Computed values

At the HSE06-D3(BJ) on r²SCAN+rVV10 geometries level, a BN monolayer on a polar single-layer CuInP₂Se₆ substrate (√7×√7 on 1×1 cells, rotated by 19°, the polar layer strained to fit, as the polar layer's dipole switches from away from BN to toward it) (remark: not checked against measurements) shows a change in the electric potential rise from the lower to the upper vacuum region of 0.766 V.